First-principles data

GGA-PBE gives Cs2PbI4 (Fd-3m) a calculated direct gap Eg^dir of 3.12 eV.
HSE06 hybrid DFT predicts that Lu2NbO5(OH) (No. 1) has a calculated direct gap Eg^dir of 5.42 eV.
HSE06 hybrid DFT predicts that Rb2SiF6 (Fm-3m) has a calculated direct gap Eg^dir of 9.59 eV.
HSE06 hybrid DFT predicts that CuMnF4 (No. 12) has a calculated direct gap Eg^dir of 3.18 eV and a mass per unit volume of 4.29 g/cm^3.
HSE06 hybrid DFT predicts that KYCd2Te4 (P-3m1) has a calculated direct gap Eg^dir of 1.97 eV.
HSE06 hybrid DFT predicts that K2SnSeS (No. 62) has a calculated direct gap Eg^dir of 1.19 eV.
HSE06 hybrid DFT predicts that CaGa2As2 (R-3m) has a calculated direct gap Eg^dir of 0.51 eV.
r2SCAN+U predicts that FePdF6 (P-1) has a calculated direct gap Eg^dir of 0.64 eV.
PBE0 predicts that BaPb2F6 (No. 174) has a calculated direct gap Eg^dir of 6.37 eV and a mass per unit volume of 7.49 g/cm^3.
HSE06 hybrid DFT gives BaP4 (No. 119) a calculated direct gap Eg^dir of 1.52 eV.
HSE06 hybrid DFT gives Cs2TlBiF6 (Fm-3m) a calculated direct gap Eg^dir of 3.76 eV.
HSEsol gives RbLuHfO4 (Pmma) a calculated direct gap Eg^dir of 5.73 eV and a mass per unit volume of 6.81 g/cm^3.